Simulation summary

SevenNet-l3i5 (machine-learned potential) gives an ordered Sn0.5Si0.5O2(100) slab in Pmn21, #31 (film 8.9 angstroms in thickness) a surface formation energy of 1.04 J/m2. SevenNet-0 (machine-learned potential) predicts that a B2 NiMn(110) slab (film 8.1 angstroms in thickness) has a surface formation energy of 1.48 J/m2. WC gives a RhAl3(110) slab in P4/mmm, #123 (film 10.1 angstroms in thickness) a surface formation energy of 1.74 J/m2. MACE-MPA-0 (machine-learned potential) predicts that a TiIrO4(010) slab in P21/c, #14 (film 9.7 angstroms in thickness) has a surface formation energy of 1.13 J/m2. r2SCAN meta-GGA gives a monoclinic CoGe(100) slab (film 16.9 angstroms in thickness) (remark: doubtful: it includes the strain energy of another functional's geometry) a surface formation energy of 1.85 J/m2. GGA-PBEsol gives a HfSnO4(100) slab in Cmmm, #65 (film 6.8 angstroms in thickness) a surface formation energy of 0.89 J/m2. PET-MAD-S 1.6 (machine-learned potential) gives the (110) surface of WGeSi in I4mm (11.6 Å film) a surface formation energy of 1.74 J/m2. PET-OMat-S (machine-learned potential) predicts that the (110) surface of TaW3 in Fm-3m (9.0 Å film) has a surface formation energy of 3.06 J/m2.